Calculated properties

Task: estimate the DFT-PBEsol result for Pt_Fe (next to 8 Fe) in cubic Fe9Co7 (space group Pm-3m) (substitution level 1/18).
Answer: density of electronic states g(E) within roughly 0.4 eV on either side of the Fermi level 0.760 states/eV per atom, spin polarisation in the vicinity of the Fermi level -54.00 %, net spin magnetic moment per cell 70.67 Bohr magnetons and largest atomic spin magnetic moment 2.710 Bohr magnetons

Task: estimate the rVV10 result for Cr substituting for W (site 3 of 4) in W4SeTe7 (space group Pm) (12.5% Cr) (remark: doubtful).
Answer: unit-cell parameter a 6.166 angstrom, lattice parameter b 3.560 angstrom, lattice parameter c 14.10 angstrom, average distance from the impurity site to the 6 nearest atoms 2.665 angstrom and relative change in mean atomic volume -0.808 %

Q: What does DFT-PBEsol give for cubic Fe (space group Fm-3m) (remark: doubtful: the k-mesh, or the interpolation on it, may be too coarse)?
A: The density of electronic states g(E) within roughly 0.4 eV on either side of the Fermi level is 1.648 states/eV per atom, the spin polarisation in the vicinity of the Fermi level is -0.72 % and the largest atomic spin magnetic moment is 0.059 Bohr magnetons.
In the lab, Fe (γ (fcc), Fm-3m) shows an ordered moment of 0.7 μB (for Fe, approximate, metastable γ-Fe at low temperature).

Q: What does PET-OMat-S (machine-learned potential) give for monoclinic Hf2TiSiO8 (space group P2)?
A: The volume is 12.1 Å3/atom.

Q: What does r2SCAN+rVV10 give for an isolated sheet of rhombohedral B2O3 (space group R-3c) (4-layer)?
A: The cleavage energy Ecl is 0.35 J m-2.

Task: estimate the HSEsol result for the (10-10) 4H-ZnS surface (film thickness 6.7 Å).
Answer: electron affinity χ 3.45 eV
Experiment gives ZnS (phase not stated) an electron affinity of 3.9 eV (300 K).

Task: estimate the PET-OMAD-S (machine-learned potential) result for Sb_Sn (site 2 of 2) in monoclinic Ag5CuSn2 (space group Pm) (substitution level 1/8).
Answer: ΔE_sub 0.29 eV

Q: What does DFT-PBE give for the (1 0 0) tetragonal Al2Cd surface (space group I4/mmm) (film thickness 10.6 Å)?
A: The surface energy per unit area is 0.64 J m-2.

Task: estimate the rev-vdW-DF2 result for Sb substituting for Se in Pt2S2SeTe (space group P3m1) (1 in 4).
Answer: ΔE_sub -0.19 eV

Task: estimate the DFT (LDA) result for an isolated sheet of monoclinic CdNiCl4 (space group C2/m) (2-layer).
Answer: electron affinity χ 5.66 eV

Q: What does LAK give for Hf_Y in rhombohedral YRh3B (space group R-3m) (substitution level 1/7) (remark: doubtful)?
A: The density of electronic states g(E) within roughly 0.4 eV on either side of the Fermi level is 0.474 states/eV per atom.

Task: estimate the HSEsol result for trigonal CdMnTe2 (space group P-3m1).
Answer: net magnetic moment μ 1.25 μB/atom